clean Si(001)-(2×1), reaction SiH3CH3(g) → SiH2CH3* + H* (dissociative adsorption) at the two atoms of one dimer (bare Ge and bare Ge), 2.36 nm² cell by transition-state theory on r2SCAN+rVV10 (remark: this method missed its lab check on barriers) => log10 of the surface reaction rate constant in s⁻¹, starting from the adsorbed state, at 800 °C 9.7, log10 of the surface reaction rate constant in s⁻¹, starting from the adsorbed state, at 1000 °C 10.0
α-cristobalite SiO2(101) with 4.9 single silanols per nm², reaction O-Co(C5H5)* + H2O → O-Co(OH)* + CpH (co-reactant's ligand exchange; following O-H* + CoCp2 → O-Co(C5H5)* + CpH; the grafted Co is bonded to one O and one OH of the surface), 1.63 nm² cell by transition-state theory on ωB97M-V//r2SCAN+rVV10 (remark: r2SCAN+rVV10 missed its lab check on barriers; a spin crossing wasn't calculated; its electronic state is in doubt; the products lie above the transition state; the reference surface isn't in its lowest form; the reference surface relaxed to a lower form) => log10 of the surface reaction rate constant in s⁻¹, starting from the adsorbed state, at 100 °C 0.4, log10 of the surface reaction rate constant in s⁻¹, starting from the adsorbed state, at 200 °C 3.1, log10 of the surface reaction rate constant in s⁻¹, starting from the adsorbed state, at 300 °C 4.9, log10 of the surface reaction rate constant in s⁻¹, starting from the adsorbed state, at 400 °C 6.2
Si(110) with a monolayer of H (one on each outermost Si atom), etch step (*Si)SiF3 + HF(g) + NH3(g) → *SiH + NH3(g) + SiF4(g) (HF breaking the last Si-Si back bond, with NH3 as the proton's relay; once the site has reacted with 2 HF), 1.25 nm² cell by transition-state theory on rev-vdW-DF2//r2SCAN+rVV10 (remark: r2SCAN+rVV10 missed its lab check on barriers) => log10 of the rate constant of crossing the barrier in s⁻¹ (from an intermediate, 25 °C) 6.3, log10 of the rate constant of crossing the barrier in s⁻¹ (from an intermediate, 250 °C) 9.5, log10 of the rate constant of crossing the barrier in s⁻¹ (from an intermediate, 600 °C) 11.2